crystal, symmetry, case, method, remark, result
interstitial O near the a-Al2O3/a-SiO2 interface, -, "amorphous Al2O3 layer, 5.5 Å away from interface 2, bonded to 1 oxygen when the charge is +2 and to 2 aluminum when it is -2", hybrid DFT (HSE06), one site in one model; this method missed its lab check, isotropic O-17 hyperfine coupling of the atom with the most spin (charge state +2) -41.9 MHz
bare rutile TiO2(110), -, "ordered monolayer of the phosphonic acid C7H9O3P (R-PO(OH)2 → RPO3H* + H*, R = benzyl, H* on a surface anion), 5.23 molecules per nm², 2 per cell", r²SCAN+rVV10 on rev-vdW-DF2 geometries, "this kind of calculation missed its lab check; sensitive to the slab's thickness; such changes were mostly too negative; not every molecule is bonded to the surface; protons moved, so the layer isn't quite the equation's product", "change in work function on coating (the step in the vacuum level, with no band bending) -1.50 eV"
amorphous indium-zinc oxide (2:1 In:Zn), -, "O atom (neighbours Zn at 1.98 Å (which has 4 O), In at 2.09 Å (4 O), In at 2.18 Å (6 O), In at 2.23 Å (6 O); 3.18 Å from the defect) at an O vacancy holding one H (charge +1; as H on metal; the missing O was bonded to 3 In and 1 Zn; nearest metals In at 2.1 Å, Zn at 2.4 Å, In at 2.6 Å, In at 2.7 Å and In at 3.0 Å)", LAK ΔSCF on r²SCAN geometries, "not checked against measurements; a learned potential made the glass; includes a lasting rearrangement of the glass; without the cell's charged background, about 0.2 eV higher per unit of positive charge", core-level O 1s binding-energy shift (relative to its element's mean in the defect-free film) 0.53 eV
dissociative electron attachment to gas-phase P(NCO)3 forming NCO⁻ and P(NCO)2, -, -, CCSD(T)//ωB97X-D3(BJ), not checked against measurements, thermochemical threshold energy at 0 K 0.10 eV
tetragonal TiSrO3, I4/mcm, "Ir_Ti defect, charge 0, spin 1/2, about C1 symmetry, nucleus: O with 1 Ir at 1.95 Å, 1 Ti at 2.00 Å and 3 Sr at 2.65 to 2.77 Å, 1.95 Å from the atom with the most spin", hybrid DFT (HSE06), some of the distortion may be the host's own, net p spin on the atom (in its PAW sphere) 0.070 electrons
ZrHfO4, Pc, "N_O-Si_Hf complex, polar orthorhombic phase, Hf and Zr in alternate (001) planes, charge +2, spin 1/2, on the O site with 2 Hf and 2 Zr at a mean 2.19 Å, about C1 symmetry, nucleus: Hf with 7 O at 2.09 to 2.24 Å, 3.5 Å from the atom with the most spin", r²SCAN on HSE06 geometries, the isotropic part lacks core polarization, isotropic ¹⁷⁷Hf hyperfine coupling a -5.12 MHz; axial ¹⁷⁷Hf hyperfine coupling b (A∥ = a + 2b) -0.32 MHz
gaseous CoH2, -, name: cobalt dihydride, binary-encounter-Bethe (BEB) theory on Hartree-Fock orbitals with an ωB97M-V threshold, not checked against measurements; its ionization threshold is unsure, "electron-impact ionization rate coefficient (Maxwellian electrons, kT = 2 eV) 1.8e-16 m³/s"
bare Cu(100) slab, -, "surface Cu atom (bonded to H and 8 Cu; level with the adsorbate-free surface's top heavy atom; one of 4 alike) beside reacted trisilylamine (split into H8NSi3 (on Cu) and H (on Cu)), surface coverage 0.99 nm⁻²", PBEsol ΔSCF on r²SCAN+rVV10 geometries, "its lab check passed, but had no case like this; other products may be lower", "core-level Cu 2p3/2 binding energy (from the Fermi level, calibrated to one measured line) 932.65 eV; core-level Cu 2p3/2 binding-energy shift (relative to the substrate's own line) -0.16 eV"
Ge3≡Ge• dangling bond near the GeO2/Ge(001) interface, -, "1.5 Å into the Ge from interface 2, total charge 0, reaction: Ge-H + HF → Ge-F + H2", DFT (r2SCAN), one path at one site in one model; the reactants have a lower arrangement; not checked against measurements, energy of the initial state relative to the neutral passivated site alone and HF in the gas -0.13 eV
interstitial H near the SiO2/Si(001) interface with 1.5% in-plane biaxial compression, -, "amorphous SiO2 layer, 1.4 Å away from interface 1, bonded to 1 silicon when the charge is +1 and to 1 oxygen when it is -1", DFT (r2SCAN), "one site in one model; one charge is only metastable; its rebonding leaves an atom further out short of a bond; the H stays a proton, with its electrons on the stack's own atoms; the same calculation in HSE06 missed its lab check", transition level above valence band of Si (+1/0) 1.24 eV; transition level above valence band of Si (+1/-1) 1.04 eV; transition level above valence band of Si (0/-1) 0.84 eV
an O vacancy near the interface of amorphous La2O3 on amorphous HfO2, -, "4.5 Å into the amorphous La2O3 from interface 2, at a site bonded to 4 La", hybrid DFT (HSE06), one site in one model; not converged with the cell's size; a lower structure may be missing; this method missed its lab check, transition level above valence band of amorphous La2O3 (+2/+1) 3.18 eV; transition level below conduction band of amorphous La2O3 (+2/+1) 1.54 eV; transition level above valence band of amorphous HfO2 (+2/+1) 3.90 eV; transition level below conduction band of amorphous HfO2 (+2/+1) 1.66 eV
zinc-blende GaAs, F-43m, "S_As-H_i complex, charge +1, spin 1/2, about C3v symmetry, nucleus: S with 1 H at 1.60 Å and 3 Ga at 2.45 Å, part of the defect and with the most spin", PBEsol on HSE06 geometries, this charge is never the stable one, quadrupole coupling eQVzz/h of ³³S -3.38 MHz; net spin on the atom (in its Voronoi cell) 0.279 electrons